At the optB88-vdW level, a neutral vacant Al site (site 2 of 2) in trigonal ScAl5N6 [P31m] (supercell size: 36 atoms) shows a net magnetic moment of the simulation cell (spin only) of 3.001 μ_B and a highest spin moment of any atom of 0.451 μ_B.
According to HISS, monoclinic ZrMoS2Te2 [Cm] has an average DOS within approximately ±0.2 eV of the Fermi level of 0.280 states/eV per atom.
According to DD-r²SCANH, In substituting for Ge (site 2 of 2) in monoclinic SnGe2SiSe8 [P2] (1 out of 8) (remark: doubtful: the k-mesh, or the interpolation on it, may be too coarse) has a calculated maximum bandgap in the neighbourhood of the Fermi energy of 2.231 eV.
At the r²SCAN+rVV10 level, the (100) surface of Zr2BN [Cmcm] (8.3 Å film) shows a vacuum work function of 3.70 eV.
According to SevenNet-l3i5 (machine-learned potential), tetragonal WFe2Ni [I-4m2] has a VRH shear modulus G of 83.52 GPa, a VRH-averaged elastic modulus E of 228.2 GPa, an elastic constant C11 of 308.1 GPa, an elastic constant C12 of 260.2 GPa, an elastic constant C13 of 265.9 GPa and an elastic constant C33 of 389.0 GPa.
At the HSE level, monoclinic Ag7CuAu [Cm] shows a calculated energy band gap of 0.00 eV.
At the LDA level, a neutral vacant Ga site (site 2 of 2) in orthorhombic Ga3AlSb4 [C2221] (pure-element reservoirs, 32-atom supercell) (remark: doubtful: it includes the strain energy of another functional's geometry) shows a formation energy E_f of 2.64 eV.
At the LDA level, a neutral Cu-on-Ni antisite in NiCu2Al [Cm] (36-atom cell, from the pure elements) (remark: doubtful: it includes the strain energy of another functional's geometry) shows a formation energy E_f of 0.23 eV.